Formula, Space group, Method, Bulk modulus K [GPa], observed
tetragonal ScTaCo2BiSb, "I-4, No. 82", r2SCAN, 140, -
orthorhombic YTaRu3OsSn2, "Pmm2, No. 25", r2SCAN, 203, -
orthorhombic RuAsP, "Pmn21, No. 31", r2SCAN, 180, -
cubic ordered Mg0.25Cd0.75Se, "P-43m, No. 215", r2SCAN, 51, -
Li2CuVS4, P222, r2SCAN, 19, -
cubic FeNi7, "Fm-3m, No. 225", r2SCAN, 215, -
ZnSnGe4As2, P-4m2, r2SCAN+rVV10, 67, -
GaP, Pnnm, r2SCAN, 84, "GaP (zincblende, F-43m): bulk modulus 87.4 GPa (EXAFS)"
hexagonal HfGeC6, "P63mc, No. 186", r2SCAN, 23, -
rhombohedral Ti3C2Cl2, "R-3m, No. 166", r2SCAN, 58, -
arsenopyrite-type FeAsSe, -, r2SCAN+rVV10, 141, -
monoclinic Ca2YC6, "C2/m, No. 12", r2SCAN, 78, -